At the DFT-PBEsol level, Mo substituting for Cu in stannite Cu2HgSnSe4 (space group I-42m) (1 in 8) shows a computed energy gap between occupied and unoccupied states of 0.000 eV.